Computed values

[PET-OMAD-S (machine-learned potential)] Hf5Sb3 (space group Fmmm), V_Sb^{×} defect (10-fold site), 32-atom simulation cell, Hf-rich chemical potentials: E_f = 2.77 eV
[r2SCAN] BaCo2O3 (space group P2/m): density ρ = 5.707 g/cm3, average nearest-neighbor distance = 1.987 Å, average bond length from Ba to its 8 closest atoms = 2.814 Å
[PBEsol] SrMn2F6 (space group P-31m): compression modulus = 66 GPa
[HISS] CeTeCl (space group P4/nmm), (0 0 1) surface, thickness t = 8.1 Å: maximum local spin moment = 0.990 μB
[PBEsol] Cd4MgZnS6 (space group P1): conduction-band effective mass = 0.15 m_e
[HSE06] SrMg6La5, (001)-cut slab, thickness ≈ 8 Å, indexed as {110} in the underlying cubic cell: work function φ = 3.36 eV
[HSE06] Y5ZrSb6 (space group C2/m), neutral Y interstitial, 36-atom cell: density of states N(E) averaged over approximately E_F ± 0.4 eV = 0.357 states/eV per atom
[PBEsol] TaW4Ir5 (space group P4/mmm), (110) surface, 5.9 Å film: γ_surf = 3.73 J m-2
[HSE06] Ca6GeO8 (space group Fm-3m), V_O^{×} defect (6-fold site), 30-site supercell: calculated largest gap near E_F = 3.187 eV, calculated E_LUMO − E_HOMO = 0.929 eV
[r2SCAN] In3NAsSb (space group Imm2), P_N defect, substituted fraction x = 1/5: density of states N(E) averaged over approximately E_F ± 0.4 eV = 0.159 states/eV per atom
[PBEsol] NbNi8, (100) film, about 11 Å thick ({110} on the underlying cubic axes), with Cu for the outermost Ni: average nearest-neighbor distance = 2.451 Å, vertical distance between the top and bottom atoms = 10.17 Å, minimum distance d_min from a substitution site to any atom in the rest of the slab = 2.406 Å
[WC] rubidium aluminate (space group I-42d), (1 1 0) surface, thickness t = 11.9 Å (remark: doubtful: it includes the strain energy of another functional's geometry): γ_surf = 1.31 J m-2
[PBEsol] tistarite (titanium sesquioxide), Li_Ti defect, substituted fraction x = 1/16: substitution energy E_sub = 0.16 eV
[BEEF-vdW] Mo3Ge2Si4 (space group I4/mmm), (1 1 0) surface, thickness t = 9.1 Å: calculated band-gap energy = 0.00 eV
[r2SCAN] HfTiZr4N2 (space group C2/m): average volume per atom = 17.5 Å^3/atom
[PBEsol] EuNiGe3 (space group I4mm), (1 0 0) surface, thickness t = 4.3 Å: spin polarization P close to the Fermi level = 40.27 %, maximum local spin moment = 6.754 μB
[HSE06] Pt4In7Fe (space group Fd-3m), large pair separation (remark: doubtful): spin polarization P close to the Fermi level = -15.67 %
[MACE-MPA-0 (machine-learned potential)] Ni5Al (space group P-62m) (remark: without LO-TO splitting): highest Γ-point phonon frequency = 314 cm-1
[LDA] SrY2F8 (space group P4/mmm), O_F defect, substituted fraction x = 1/24 (remark: doubtful: it includes the strain energy of another functional's geometry): substitution energy E_sub = 4.18 eV
[HSE06] B-Ta2O5 (space group C2/c), Zn substituting for Ta, 1 in 12: substitution energy E_sub = 11.88 eV
[MACE-MPA-0 (machine-learned potential)] Ti6C2O (space group P4_2/mnm): enthalpy of formation = -1.12 eV/atom
[BLYP] ZrHgS2 (space group R-3m) (remark: doubtful: it includes the strain energy of another functional's geometry): enthalpy of formation = -1.30 eV/atom
[PBEsol] Pd5Sn7 (space group I4mm), O_i^{×} defect, 36-site supercell: density of states N(E) averaged over approximately E_F ± 0.4 eV = 0.360 states/eV per atom
[LDA] SiN2 (space group Pa-3), Ag_Si defect, substituted fraction x = 1/16 (remark: doubtful: it includes the strain energy of another functional's geometry): substitution energy E_sub = 8.27 eV